Computed values

formula  symmetry  case  functional  remark  binding energy Eb between the vacancy and the Cl interstitial (zero-point vibrations omitted, positive if binding is favourable) [eV]  interstitial Cl–vacancy binding energy including zero-point energy (positive = attractive) [eV]
Ti₂AlN (titanium aluminum nitride)  P6₃/mmc  Cl trapped at a vacancy of Al, chlorine with 3 Ti in its first coordination shell  r2SCAN meta-GGA  not checked against measurements  3.72  3.73